First-principles data

When a Zn atom (bonded to 4 O; 3.18 Å from the defect) at interstitial H (charge -1; as H on metal; nearest metals Zn at 1.7 Å, In at 1.8 Å, Zn at 2.8 Å, In at 2.8 Å and Ga at 2.9 Å) in InGaZnO$_4$ with an amorphous structure is calculated with LAK on r2SCAN geometries (remark: such values missed their lab check; a learned potential made the glass; usually not the lowest form at this charge), the ⁶⁷Zn NMR quadrupolar coupling parameter C_Q is 12.6 MHz.